Compound & Space group & Method & Distance to the next valence band [eV] \\
\hline
PbBiO(AsO4) & C2/m & r²SCAN & 0.09 \\